Simulation summary

Calculations on a sheet of HfZrS<sub>2</sub>Te<sub>2</sub> [P2/m] (1L) with r²SCAN+rVV10 (remark: doubtful) yield a vacuum work function of 5.09 eV.
With PET-OMat-S (machine-learned potential), we obtain for a neutral hafnium-on-vanadium antisite (site 1 of 4) in HfV<sub>8</sub>W<sub>3</sub> [P3m1] (36-atom cell, μ<sub>i</sub> = μ<sub>i</sub>(pure element)) a formation energy E<sub>f</sub> of 1.31 eV.
With HSE06 hybrid DFT, we obtain for TiB (titanium monoboride) [Pnma] an electronic DOS in a window of about ±0.4 eV centered on the Fermi energy of 0.356 states/eV per atom.
Calculations on Mg<sub>4</sub>Zn<sub>3</sub> [R-3] with r2SCAN meta-GGA yield an electronic DOS in a window of about ±0.4 eV centered on the Fermi energy of 0.293 states/eV per atom.